Simulation summary

formula	symmetry	system	theory	result
O3 Sn1 Sr1	No. 74	strained +0.75% in shear between [010] and [100]	PET-MAD-S 1.6 (machine-learned potential)	E(ε) − E(0) 0.051 meV atom⁻¹; shear stress 0.236 GPa
Ag2 As2 Ba1 Ca1	No. 164	-2% (112̄0) biaxial strain	DFT-r2SCAN	E(ε) − E(0) 6.915 meV atom⁻¹; average in-plane stress (σ_xx + σ_yy)/2 (tensile > 0) -2.321 GPa
TiSi2C3	P63mc	+3% uniaxial strain along [0001]	PET-MAD-S 1.6 (machine-learned potential)	E(ε) − E(0) 12.05 meV atom⁻¹; axial stress under uniaxial loading (tensile positive) 11.55 GPa
Cl8 Hg2 Pd1 Rb2	No. 12	strained +1.5% in shear between [010] and [001]	PET-MAD-S 1.6 (machine-learned potential)	E(ε) − E(0) 0.088 meV atom⁻¹; shear stress 0.060 GPa
InAl3Sb2As2	Cm	-0.8% biaxial strain in the (010) plane	DFT-PBEsol	E(ε) − E(0) 1.151 meV atom⁻¹; average in-plane stress (σ_xx + σ_yy)/2 (tensile > 0) -0.876 GPa
zincblende BN	-	+2.4% axial strain in the [001] direction	DFT-PBEsol	E(ε) − E(0) 7.169 meV atom⁻¹; axial stress under uniaxial loading (tensile positive) 17.47 GPa
GaBNP	P3m1	-4.5% biaxial strain in the (10-10) plane	DFT-PBEsol	E(ε) − E(0) 69.69 meV atom⁻¹; average in-plane stress (σ_xx + σ_yy)/2 (tensile > 0) -22.29 GPa
Al3 P1 Sb2	No. 44	+1.5% (001) biaxial strain	DFT-r2SCAN	E(ε) − E(0) 3.625 meV atom⁻¹; average in-plane stress (σ_xx + σ_yy)/2 (tensile > 0) 1.456 GPa
Al4 C2 S1 Se1	No. 82	strained +5.4% in shear between [100] and [001]	TM	E(ε) − E(0) 13.39 meV atom⁻¹; shear stress 5.085 GPa
Al1 N4 Sc2 Y1	No. 65	under biaxial strain of +3.6% in the (010) plane, other dimensions fixed	DFT-r2SCAN	E(ε) − E(0) 38.47 meV atom⁻¹; average in-plane stress (σ_xx + σ_yy)/2 (tensile > 0) 13.71 GPa
orthorhombic Ta₃N₅	-	+2.25% (010) biaxial strain	DFT-r2SCAN	E(ε) − E(0) 17.83 meV atom⁻¹; average in-plane stress (σ_xx + σ_yy)/2 (tensile > 0) 9.741 GPa
Cd1 Mg2 O8 Pt2 Zn1	No. 44	+0.5% axial strain in the [010] direction	MACE-MPA-0+D3(BJ) (machine-learned potential)	E(ε) − E(0) 0.161 meV atom⁻¹; axial stress under uniaxial loading (tensile positive) 0.884 GPa